Within r2SCAN+rVV10, the (001) face of CuGa₃N₂₀O₅₆ (space group C2, no. 5) (remark: may be polar) is found to have a surface energy of 0.31 J/m2.
The (021) face of Fe₃Pd₈ (space group Cmmm, no. 65) was studied in r2SCAN, where its surface energy equals 1.93 J/m2.
The (110) face of AuCuTe₄ (space group P2/c, no. 13) was studied in r2SCAN+rVV10, where its surface energy equals 0.52 J/m2.
Within r2SCAN, the (100) face of Cu₂OTi₄ (space group Fd-3m, no. 227) is found to have a surface energy of 2.20 J/m2.
Within r2SCAN, the (11-2) face of S₄SiSr₂ (space group P2₁/m, no. 11) is found to have a surface energy of 0.44 J/m2.
Within r2SCAN+rVV10, the (111) face of Cd₃OTi₃ (space group Fd-3m, no. 227) is found to have a surface energy of 1.20 J/m2.
The (110) face of CrGa₂ (space group P4/mmm, no. 123) was studied in r2SCAN (remark: perhaps lowered by a distortion), where its surface energy equals 1.32 J/m2.
Within r2SCAN+U, the (001) face of Ba₈Ca₇CdF₅₆Mo₈ (space group P1, no. 1) is found to have a surface energy of 0.53 J/m2.
Within r2SCAN, the (11-20) face of Ga₈Ni₆Zn (space group R-3, no. 148) (spin-restricted) is found to have a surface energy of 1.54 J/m2.
Within r2SCAN, the (11-20) face of F₆GeK₂ (space group P6₃mc, no. 186) is found to have a surface energy of 0.28 J/m2.
Within r2SCAN, the (101) face of O₄TiV (space group C222₁, no. 20) is found to have a surface energy of 0.68 J/m2.
The (201) face of GeMnO₄Zn (space group Pnma, no. 62) was studied in r2SCAN, where its surface energy equals 0.87 J/m2.
The (320) surface of MgCdSeS (space group Pna21) was studied in r2SCAN, where its surface energy equals 0.47 J/m2.
Within r2SCAN, the (10-12) surface of AlHf4N3 (space group P63/mmc) is found to have a surface energy of 2.10 J/m2.
Within r2SCAN, the (111) surface of Ir7In (space group Fm-3m) is found to have a surface energy of 2.00 J/m2.
Within r2SCAN+rVV10, the (211) face of pyrochlore Cd₂Ir₂O₇ is found to have a surface energy of 1.82 J/m2.
Within r2SCAN, the (100) face of Bi₆LaO₃₆Y₁₇ (space group P1, no. 1) is found to have a surface energy of 0.99 J/m2.
The (001) face of Bi₄Cs₅ (space group C2/m, no. 12) was studied in r2SCAN+rVV10, where its surface energy equals 0.24 J/m2.
The (104) face of Cs₃HSe₂ (space group P2₁/c, no. 14) was studied in r2SCAN+rVV10, where its surface energy equals 0.26 J/m2.
The (22-1) surface of InB15As8P8 (space group C2) was studied in r2SCAN (remark: may be polar), where its surface energy equals 1.36 J/m2.
The (010) face of GaSbSr₄ (space group Pnma, no. 62) was studied in r2SCAN+rVV10, where its surface energy equals 0.67 J/m2.
The (112) surface of Cu6FeTiSe8 (space group P-42m) was studied in r2SCAN, where its surface energy equals 0.48 J/m2.
Within r2SCAN, the (102) face of BiO₉Ta₃ (space group Pnma, no. 62) is found to have a surface energy of 1.06 J/m2.
The (221) face of β-Mn-type Al₂CMo₃ was studied in LDA, where its surface energy equals 2.53 J/m2.